{"compound": "RaSb2O6", "space_group": "P-31m", "method": "HSE", "a-axis lattice constant [Å]": 5.328, "c-axis lattice parameter [Å]": 5.983, "density [g/cc]": 6.385, "nearest-neighbor distance averaged over all atoms [Å]": 2.080, "minimum nearest-neighbour distance [Å]": 1.991}
{"compound": "orthorhombic HfZr3Co4", "space_group": "Pmmm", "system": "neutral cobalt antisite on the zirconium site (Co_Zr) (site 1 of 2), 32-atom cell, from the pure elements", "method": "r²SCAN+rVV10", "remark": "doubtful: it includes the strain energy of another functional's geometry", "ΔEf [eV]": -4.61}
{"compound": "TaSi2", "space_group": "P3212", "system": "Pb substituting for Ta, 1 in 9", "method": "GGA-PBEsol", "electronic DOS in a window of about ±0.4 eV centered on the Fermi energy [states/eV per atom]": 0.322}
{"compound": "orthorhombic CsYZnTe3", "space_group": "Cmcm", "system": "calcium at the yttrium position (Ca_Y), 1 in 6", "method": "r²SCAN+D3(BJ)", "remark": "doubtful: it includes the strain energy of another functional's geometry", "substitution energy [eV]": 1.19}
{"compound": "rhombohedral GeBi2Te4", "space_group": "R-3m", "system": "indium at the bismuth position (In_Bi), 1 in 8", "method": "r²SCAN+rVV10", "a-axis lattice constant [Å]": 4.318, "c-axis lattice parameter [Å]": 41.83, "mean dopant-site bond length (CN = 6) [Å]": 3.041, "per-atom volume change ΔV/V0 [%]": -1.107}
{"compound": "Sr2Cu2HfSe5", "space_group": "C2/m", "system": "(010) surface, 8.0 Å film", "method": "r²SCAN", "E_surf [J/m²]": 0.52}
{"compound": "tetragonal CsCuCoS2", "space_group": "I-4m2", "system": "(100) surface plane, 5.7 Å film", "method": "GGA-PBEsol", "nearest-neighbor distance averaged over all atoms [Å]": 2.430, "film thickness (nucleus to nucleus) [Å]": 4.502, "minimum nearest-neighbour distance [Å]": 2.098}
{"compound": "Cd2HgTe3", "space_group": "Cmc21", "method": "HSE", "a-axis lattice constant [Å]": 13.90, "cell length b [Å]": 8.028, "c-axis lattice parameter [Å]": 7.605, "density [g/cc]": 6.324, "nearest-neighbor distance averaged over all atoms [Å]": 2.841, "minimum nearest-neighbour distance [Å]": 2.840}
{"compound": "tetragonal In8Ga", "space_group": "I4/mmm", "method": "MS-PBEl", "remark": "doubtful", "electronic DOS in a window of about ±0.4 eV centered on the Fermi energy [states/eV per atom]": 0.392}
{"compound": "orthorhombic CdGeN2", "space_group": "Pna21", "method": "vdW-DF-C09", "remark": "doubtful: it includes the strain energy of another functional's geometry", "formation enthalpy [eV/atom]": -0.28}
{"compound": "tetragonal ZrAu2", "space_group": "I4/mmm", "system": "(110) surface plane, 5.0 Å film", "method": "PET-MAD-S 1.6 (machine-learned potential)", "E_surf [J/m²]": 1.28}
{"compound": "monoclinic BiTeO3I", "space_group": "P21/c", "system": "lead at the bismuth position (Pb_Bi), 1 in 4", "method": "SCAN+rVV10", "remark": "doubtful: it includes the strain energy of another functional's geometry", "substitution energy [eV]": 0.76}